Relaxed structures from a DFT study of interstitial Li at the P core of the Lomer edge dislocation in InP (F-43m)

They can include metastable forms and reference structures, such as a clean host or a free molecule. Learned potentials proposed many of the starting structures, and made any amorphous part.

The defect in the dipole's cell (In280LiP280, net moment 0.9 μB), relaxed in r2SCAN:
561
Lattice="20.6708 -20.9767 -2.0937 20.6722 20.9767 2.0832 0 0 16.707" pbc="T T T"
In 29.514 -6.654 -0.075
In 33.873 -6.653 -0.075
In 20.704 -18.76 -0.006
P 22.862 -17.259 -0.008
P 18.735 -17.201 -0.006
In 21.262 -12.772 -0.006
In 25.391 -12.808 -0.008
In 17.206 -12.645 -0.005
In 13.131 -12.445 -0.003
P 27.556 -11.353 -0.013
P 23.348 -11.26 -0.008
P 19.283 -11.201 -0.005
P 11.022 -11.093 -0.003
P 15.232 -11.096 -0.004
In 8.951 -6.916 -0.002
In 13.093 -6.916 -0.004
In 17.187 -6.832 -0.004
In 21.196 -6.741 -0.007
In 25.341 -6.738 -0.014
P 11.021 -5.535 -0.003
P 6.933 -5.433 -0.005
P 15.11 -5.433 -0.001
P 19.124 -5.227 -0.006
P 23.23 -5.222 -0.007
P 27.389 -5.161 -0.015
P 35.998 -5.161 -0.017
P 31.693 -5.089 0.005
In 9.653 -1.226 -0.004
In 12.391 -1.226 -0.003
In 1.57 -0.764 -0.001
In 5.725 -0.848 -0.006
In 16.318 -0.848 -0.001
In 20.474 -0.765 -0.006
In 24.683 -0.728 -0.007
In 38.705 -0.728 -0.012
In 28.954 -0.633 -0.013
In 34.434 -0.634 -0.013
P 20.234 -20.205 2.082
In 23.122 -15.786 2.081
In 19.005 -15.737 2.083
P 25.28 -14.314 2.08
P 21.114 -14.246 2.082
P 17.117 -14.079 2.083
In 19.296 -9.755 2.083
In 23.362 -9.761 2.081
In 27.522 -9.822 2.08
In 11.022 -9.689 2.085
In 15.218 -9.692 2.084
P 8.921 -8.322 2.086
P 13.122 -8.322 2.084
P 17.273 -8.253 2.085
P 25.454 -8.252 2.081
P 21.316 -8.218 2.082
P 29.624 -8.193 2.08
Li 31.693 -6.676 2.079
In 11.022 -4.128 2.085
In 7.064 -4.016 2.083
In 14.98 -4.016 2.087
In 18.896 -3.764 2.082
In 23.012 -3.736 2.082
In 27.259 -3.649 2.081
In 36.129 -3.649 2.079
In 31.694 -3.443 2.08
P 9.072 -2.576 2.084
P 12.972 -2.577 2.086
P 5.255 -2.279 2.083
P 16.788 -2.279 2.087
P 20.879 -2.219 2.083
P 25.042 -2.203 2.083
P 38.346 -2.202 2.077
P 29.354 -2.099 2.08
P 34.034 -2.1 2.079
In 8.503 2.004 2.086
In 13.541 2.004 2.084
In 4.212 2.18 2.084
In 17.833 2.18 2.086
In 22.012 2.216 2.084
In 26.095 2.26 2.082
In 37.292 2.26 2.078
In 29.916 2.765 2.081
In 33.468 2.76 2.079
P 11.022 3.202 2.085
P 6.459 3.609 2.084
P 15.586 3.608 2.086
P 19.854 3.717 2.085
P 23.98 3.775 2.083
P 27.808 4.076 2.082
P 35.576 4.073 2.079
P 31.694 4.476 2.08
In 8.939 7.993 2.083
In 13.107 7.993 2.084
In 17.324 8.168 2.086
In 21.454 8.205 2.083
In 25.508 8.333 2.082
In 29.585 8.532 2.08
P 11.022 9.59 2.073
P 15.159 9.623 2.081
P 19.367 9.716 2.084
P 23.432 9.777 2.082
P 27.484 9.881 2.081
In 25.529 14.146 2.08
In 17.375 14.239 2.078
In 21.52 14.237 2.082
P 19.485 15.755 2.082
P 23.592 15.75 2.083
In 20.704 -18.76 4.17
P 22.862 -17.259 4.169
P 18.734 -17.202 4.171
In 21.262 -12.772 4.171
In 25.391 -12.808 4.168
In 17.206 -12.645 4.171
In 13.131 -12.445 4.174
P 27.557 -11.354 4.173
P 23.348 -11.26 4.17
P 19.283 -11.201 4.172
P 11.022 -11.093 4.174
P 15.232 -11.096 4.173
In 8.951 -6.916 4.174
In 13.093 -6.916 4.173
In 17.187 -6.832 4.173
In 21.196 -6.74 4.171
In 25.342 -6.737 4.176
In 29.514 -6.655 4.235
In 33.873 -6.654 4.234
P 11.022 -5.535 4.173
P 6.933 -5.433 4.172
P 15.11 -5.433 4.175
P 19.124 -5.227 4.171
P 23.23 -5.222 4.171
P 27.39 -5.161 4.177
P 35.998 -5.162 4.174
P 31.693 -5.09 4.154
In 9.653 -1.226 4.173
In 12.391 -1.227 4.174
In 1.57 -0.764 4.176
In 5.725 -0.848 4.171
In 16.319 -0.848 4.176
In 20.474 -0.765 4.172
In 24.683 -0.728 4.172
In 38.705 -0.728 4.166
In 28.955 -0.634 4.174
In 34.434 -0.635 4.172
P 7.935 0.616 4.174
P 14.109 0.615 4.173
P 3.755 0.737 4.173
P 18.289 0.736 4.174
P 22.481 0.77 4.172
P 26.691 0.839 4.171
P 36.698 0.839 4.167
P 30.575 1.383 4.17
P 32.807 1.378 4.168
In 11.022 4.793 4.174
In 6.65 5.097 4.173
In 15.395 5.097 4.174
In 19.594 5.191 4.173
In 23.71 5.24 4.172
In 27.696 5.511 4.17
In 35.69 5.508 4.167
In 31.694 5.83 4.169
P 8.92 6.435 4.173
P 13.124 6.435 4.174
P 17.435 6.662 4.174
P 21.602 6.731 4.171
P 25.597 6.899 4.171
P 29.588 7.139 4.169
P 33.799 7.139 4.168
In 11.022 11.105 4.173
In 15.193 11.156 4.175
In 19.353 11.215 4.173
In 23.419 11.223 4.17
In 27.497 11.285 4.17
P 17.262 12.724 4.173
P 25.443 12.724 4.169
P 13.091 12.784 4.173
P 21.4 12.758 4.171
In 19.705 17.241 4.171
In 23.82 17.213 4.171
P 21.837 18.759 4.171
P 20.234 -20.205 6.259
In 23.122 -15.785 6.257
In 19.005 -15.737 6.26
P 25.28 -14.314 6.256
P 21.114 -14.246 6.259
P 17.117 -14.079 6.26
In 19.294 -9.755 6.261
In 23.359 -9.76 6.26
In 27.534 -9.81 6.267
In 11.022 -9.689 6.262
In 15.217 -9.692 6.261
P 8.922 -8.322 6.263
P 13.122 -8.322 6.261
P 17.271 -8.252 6.262
P 25.448 -8.257 6.261
P 21.312 -8.219 6.259
P 29.612 -8.225 6.281
In 11.022 -4.128 6.262
In 7.064 -4.016 6.26
In 14.98 -4.016 6.264
In 18.896 -3.764 6.26
In 23.011 -3.736 6.262
In 27.255 -3.647 6.271
In 36.134 -3.647 6.269
In 31.694 -3.498 6.27
P 9.072 -2.577 6.261
P 12.971 -2.577 6.263
P 5.256 -2.279 6.26
P 16.788 -2.279 6.264
P 20.878 -2.219 6.26
P 25.039 -2.2 6.261
P 38.348 -2.2 6.256
P 29.361 -2.112 6.253
P 34.027 -2.113 6.252
In 8.503 2.004 6.263
In 13.541 2.004 6.261
In 4.211 2.18 6.261
In 17.833 2.18 6.263
In 22.012 2.216 6.26
In 26.096 2.259 6.261
In 37.292 2.259 6.257
In 29.916 2.764 6.26
In 33.469 2.76 6.256
P 11.022 3.202 6.263
P 6.459 3.609 6.262
P 15.586 3.608 6.263
P 19.854 3.717 6.261
P 23.981 3.775 6.26
P 27.808 4.076 6.259
P 35.577 4.073 6.255
P 31.694 4.476 6.257
In 8.94 7.993 6.264
In 13.106 7.993 6.264
In 17.325 8.168 6.262
In 21.454 8.205 6.26
In 25.508 8.333 6.259
In 29.585 8.532 6.257
P 11.022 9.59 6.275
P 15.16 9.623 6.267
P 19.367 9.716 6.261
P 23.432 9.777 6.259
P 27.484 9.881 6.258
In 25.529 14.146 6.257
In 17.376 14.239 6.267
In 21.52 14.236 6.261
P 19.485 15.755 6.26
P 23.592 15.75 6.26
In 20.704 -18.759 8.347
P 22.862 -17.259 8.345
P 18.733 -17.202 8.347
In 21.261 -12.772 8.348
In 25.39 -12.809 8.347
In 17.205 -12.645 8.348
P 27.55 -11.358 8.349
P 23.347 -11.262 8.347
P 19.282 -11.201 8.349
P 15.231 -11.096 8.349
In 13.093 -6.916 8.35
In 21.199 -6.74 8.348
In 25.355 -6.733 8.349
P 6.933 -5.433 8.349
P 19.125 -5.227 8.348
P 23.236 -5.224 8.348
P 27.414 -5.174 8.349
P 35.973 -5.174 8.346
P 31.694 -5.071 8.345
In 9.653 -1.226 8.35
In 5.725 -0.848 8.348
In 20.474 -0.764 8.349
In 38.705 -0.727 8.345
In 28.961 -0.643 8.347
In 34.427 -0.644 8.345
P 22.481 0.771 8.349
P 26.694 0.836 8.347
P 36.693 0.836 8.343
P 30.576 1.379 8.346
P 32.808 1.377 8.343
In 19.593 5.191 8.349
In 23.71 5.239 8.348
In 27.696 5.51 8.347
In 35.689 5.508 8.344
In 31.694 5.829 8.346
P 21.602 6.731 8.348
P 25.597 6.899 8.348
P 29.589 7.139 8.346
P 33.799 7.139 8.345
In 23.422 11.223 8.348
In 27.498 11.285 8.346
P 25.444 12.725 8.346
P 21.403 12.758 8.349
In 23.82 17.213 8.349
P 21.838 18.759 8.348
In 13.131 -12.445 8.35
P 11.022 -11.093 8.35
In 8.951 -6.916 8.351
In 17.188 -6.831 8.35
In 33.806 -6.65 8.358
In 29.581 -6.649 8.358
P 11.022 -5.535 8.351
P 15.111 -5.433 8.352
In 12.391 -1.227 8.351
In 1.57 -0.764 8.353
In 16.318 -0.848 8.353
In 24.683 -0.727 8.35
P 7.935 0.616 8.351
P 14.109 0.615 8.35
P 3.755 0.737 8.35
P 18.288 0.736 8.351
In 11.023 4.795 8.351
In 6.651 5.099 8.351
In 15.394 5.098 8.352
P 8.92 6.436 8.353
P 13.125 6.436 8.353
P 17.435 6.662 8.35
In 11.023 11.161 8.356
In 15.182 11.167 8.36
In 19.357 11.216 8.351
P 17.268 12.719 8.353
P 13.104 12.751 8.374
In 19.705 17.241 8.351
P 20.235 -20.205 10.435
In 23.121 -15.787 10.434
In 19.004 -15.738 10.435
P 25.278 -14.317 10.433
P 21.113 -14.247 10.436
P 17.116 -14.079 10.436
In 19.294 -9.754 10.437
In 23.361 -9.759 10.435
In 27.543 -9.803 10.433
In 11.022 -9.689 10.439
In 15.217 -9.692 10.438
P 8.922 -8.322 10.44
P 13.122 -8.322 10.438
P 17.271 -8.253 10.438
P 25.451 -8.257 10.435
P 21.313 -8.219 10.436
P 29.618 -8.216 10.434
In 11.022 -4.128 10.439
In 7.064 -4.016 10.437
In 14.98 -4.016 10.441
In 18.896 -3.763 10.436
In 23.013 -3.735 10.436
In 27.261 -3.653 10.435
In 36.126 -3.653 10.432
In 31.694 -3.504 10.434
P 9.072 -2.576 10.438
P 12.971 -2.577 10.439
P 5.255 -2.279 10.437
P 16.788 -2.279 10.441
P 20.879 -2.219 10.437
P 25.043 -2.203 10.436
P 38.344 -2.202 10.431
P 29.363 -2.111 10.434
P 34.024 -2.111 10.433
In 8.504 2.005 10.44
In 13.54 2.005 10.438
In 4.212 2.181 10.438
In 17.833 2.18 10.44
In 22.011 2.217 10.437
In 26.097 2.257 10.435
In 37.29 2.257 10.431
In 29.916 2.761 10.435
In 33.469 2.759 10.432
P 11.022 3.203 10.439
P 6.459 3.609 10.439
P 15.585 3.609 10.44
P 19.854 3.717 10.437
P 23.982 3.774 10.436
P 27.809 4.075 10.435
P 35.576 4.072 10.432
P 31.694 4.474 10.433
In 8.942 8.003 10.44
In 13.102 8.003 10.44
In 17.326 8.167 10.441
In 21.455 8.205 10.437
In 25.509 8.333 10.436
In 29.585 8.532 10.434
P 11.022 9.6 10.441
P 15.166 9.618 10.443
P 19.369 9.714 10.438
P 23.433 9.776 10.436
P 27.484 9.881 10.435
In 25.528 14.146 10.434
In 17.362 14.243 10.441
In 21.516 14.237 10.437
P 23.59 15.75 10.437
P 19.48 15.753 10.437
In 20.704 -18.76 12.524
P 22.861 -17.259 12.523
P 18.734 -17.202 12.524
In 21.261 -12.772 12.524
In 25.39 -12.81 12.52
In 17.205 -12.645 12.525
In 13.131 -12.446 12.527
P 27.55 -11.359 12.517
P 23.346 -11.262 12.522
P 19.281 -11.201 12.525
P 11.022 -11.093 12.527
P 15.231 -11.096 12.526
In 8.95 -6.916 12.528
In 13.093 -6.916 12.527
In 17.188 -6.831 12.527
In 21.199 -6.74 12.523
In 25.355 -6.733 12.52
In 33.807 -6.65 12.509
In 29.581 -6.649 12.51
P 11.022 -5.535 12.527
P 6.933 -5.433 12.525
P 15.111 -5.433 12.529
P 19.125 -5.227 12.524
P 23.235 -5.224 12.523
P 27.413 -5.174 12.52
P 35.973 -5.174 12.518
P 31.694 -5.07 12.522
In 9.653 -1.226 12.527
In 12.391 -1.226 12.528
In 1.57 -0.764 12.529
In 5.725 -0.848 12.525
In 16.318 -0.847 12.53
In 20.474 -0.764 12.525
In 24.682 -0.727 12.522
In 38.705 -0.726 12.517
In 28.961 -0.643 12.521
In 34.427 -0.643 12.52
P 7.935 0.616 12.528
P 14.108 0.616 12.526
P 3.755 0.737 12.526
P 18.288 0.737 12.528
P 22.481 0.772 12.525
P 26.694 0.836 12.524
P 36.694 0.836 12.52
P 30.576 1.379 12.523
P 32.808 1.377 12.521
In 11.022 4.798 12.527
In 6.652 5.101 12.527
In 15.393 5.1 12.528
In 19.595 5.19 12.526
In 23.711 5.239 12.524
In 27.697 5.51 12.523
In 35.689 5.508 12.52
In 31.694 5.829 12.521
P 8.921 6.438 12.527
P 13.124 6.438 12.527
P 17.438 6.659 12.527
P 21.603 6.73 12.525
P 25.598 6.899 12.524
P 29.589 7.139 12.522
P 33.799 7.139 12.521
In 11.023 11.166 12.528
In 15.173 11.174 12.527
In 19.355 11.217 12.526
In 23.421 11.223 12.524
In 27.498 11.285 12.523
P 17.265 12.72 12.526
P 25.444 12.725 12.522
P 13.098 12.76 12.527
P 21.402 12.758 12.525
In 19.703 17.242 12.525
In 23.819 17.213 12.525
P 21.836 18.758 12.524
P 20.234 -20.206 14.612
In 23.122 -15.785 14.612
In 19.005 -15.737 14.613
P 25.28 -14.314 14.61
P 21.114 -14.246 14.613
P 17.117 -14.079 14.613
In 19.293 -9.755 14.613
In 23.358 -9.76 14.609
In 27.534 -9.81 14.6
In 11.022 -9.689 14.615
In 15.217 -9.692 14.614
P 8.922 -8.322 14.616
P 13.121 -8.322 14.615
P 17.271 -8.253 14.615
P 25.448 -8.257 14.608
P 21.312 -8.219 14.612
P 29.611 -8.226 14.587
In 11.022 -4.128 14.616
In 7.064 -4.016 14.614
In 14.98 -4.016 14.617
In 18.896 -3.764 14.612
In 23.011 -3.736 14.61
In 27.254 -3.646 14.597
In 36.134 -3.647 14.595
In 31.695 -3.495 14.595
P 9.072 -2.577 14.615
P 12.971 -2.577 14.616
P 5.256 -2.279 14.613
P 16.788 -2.279 14.618
P 20.878 -2.218 14.613
P 25.038 -2.2 14.611
P 38.349 -2.199 14.606
P 29.36 -2.111 14.615
P 34.027 -2.111 14.614
In 8.504 2.005 14.616
In 13.541 2.005 14.615
In 4.212 2.18 14.615
In 17.833 2.18 14.616
In 22.012 2.216 14.614
In 26.096 2.259 14.61
In 37.292 2.259 14.606
In 29.916 2.764 14.61
In 33.469 2.761 14.608
P 11.022 3.203 14.615
P 6.459 3.609 14.614
P 15.585 3.609 14.616
P 19.854 3.717 14.615
P 23.981 3.775 14.613
P 27.808 4.075 14.612
P 35.577 4.073 14.609
P 31.694 4.476 14.61
In 8.943 8.003 14.614
In 13.103 8.003 14.615
In 17.325 8.167 14.614
In 21.455 8.205 14.613
In 25.509 8.333 14.612
In 29.585 8.532 14.61
P 11.023 9.6 14.614
P 15.166 9.618 14.611
P 19.369 9.714 14.613
P 23.433 9.776 14.612
P 27.484 9.881 14.611
In 25.528 14.146 14.611
In 17.362 14.243 14.611
In 21.516 14.237 14.613
P 23.59 15.75 14.613
P 19.48 15.753 14.613
P 7.935 0.616 16.704
P 14.109 0.616 16.703
P 3.755 0.737 16.703
P 18.289 0.736 16.704
P 22.481 0.77 16.702
P 26.69 0.84 16.7
P 36.698 0.84 16.696
P 30.575 1.383 16.699
P 32.807 1.379 16.697
In 11.023 4.795 16.704
In 6.651 5.099 16.703
In 15.394 5.098 16.704
In 19.593 5.191 16.704
In 23.71 5.24 16.701
In 27.696 5.511 16.7
In 35.69 5.508 16.697
In 31.694 5.83 16.698
P 8.92 6.436 16.701
P 13.124 6.436 16.702
P 17.435 6.662 16.704
P 21.602 6.731 16.702
P 25.597 6.899 16.701
P 29.588 7.139 16.699
P 33.799 7.139 16.698
In 11.022 11.162 16.699
In 15.182 11.167 16.694
In 19.357 11.216 16.701
In 23.422 11.223 16.7
In 27.498 11.285 16.7
P 17.268 12.719 16.699
P 25.445 12.725 16.699
P 13.104 12.751 16.681
P 21.403 12.758 16.701
In 19.705 17.241 16.699
In 23.82 17.213 16.701
P 21.837 18.759 16.701
